First-principles data

## monoclinic GaFe$_2$LaCa$_2$O$_8$ (Pm)
r2SCAN+U results
volume per atom: 12.2 Å³/atom

## orthorhombic NiFeO$_5$P (Pnma)
r2SCAN+U results
C$_{11}$: 219 GPa
C$_{12}$: 92.2 GPa
C$_{13}$: 127 GPa
C$_{22}$: 320 GPa
C$_{23}$: 118 GPa
C$_{33}$: 182 GPa

## triclinic C$_{24}$H$_{16}$F$_4$N$_2$O$_4$ (P$\bar{1}$)
r2SCAN+rVV10 results
C 2p orbital occupancy per atom: 2.7
occupied C 2p band centre relative to the VBM: -4.72 eV
H 1s orbital occupancy per atom: 0.7
occupied H 1s band centre relative to the VBM: -5.65 eV
O 2p orbital occupancy per atom: 4.7
occupied O 2p band centre relative to the VBM: -3.03 eV

## tetragonal AgYS$_2$ (P$\bar{4}$2$_1$m)
r2SCAN results
volume per atom: 21.9 Å³/atom

## orthorhombic Nb$_6$Ta$_5$Hf (Immm)
r2SCAN results
C$_{11}$: 233 GPa
C$_{12}$: 143 GPa
C$_{13}$: 151 GPa
C$_{22}$: 240 GPa
C$_{23}$: 141 GPa
C$_{33}$: 240 GPa

## C₉H₄BrNS₃ (C2/c, No. 15)
r2SCAN+rVV10 results
C 2p orbital occupancy per atom: 2.7
occupied C 2p band centre relative to the VBM: -5.29 eV
H 1s orbital occupancy per atom: 0.7
occupied H 1s band centre relative to the VBM: -6.75 eV
N 2p orbital occupancy per atom: 3.5
occupied N 2p band centre relative to the VBM: -4.29 eV

## orthorhombic Ga$_2$Cu$_2$Sc$_3$ (Immm)
r2SCAN results
modulus of rigidity: 50.4 GPa
Young's modulus E: 128 GPa
Poisson's ratio ν: 0.27
ρ$_{calc}$: 5.38 g/cc
bulk modulus B: 88.7 GPa
elastic anisotropy index Aᵁ: 0.79

## monoclinic Rh$_2$Mg$_3$Y$_2$ (C2/m)
r2SCAN results
density of states at the Fermi energy: 0.54 per eV per atom

## orthorhombic Ni$_4$Mg$_2$Si$_3$ (Cmce)
r2SCAN results
Ni–Si nearest-neighbor distance: 2.30 angstrom
Mg–Ni nearest-neighbor distance: 2.68 angstrom

## Rh2PtSn2 (Cmc21)
r2SCAN results
calculated electronic band gap: 0.00 eV

## tetragonal Ir$_5$W$_4$Nb (P4/mmm), 193Ir Mössbauer resonance
r2SCAN results
average isomer shift relative to Ir metal: 0.83 mm/s

## trigonal Cr$_2$CaRb$_3$Br$_9$ (P$\bar{3}$m1)
r2SCAN+U+rVV10 results
E$_f$: -1.63 eV/atom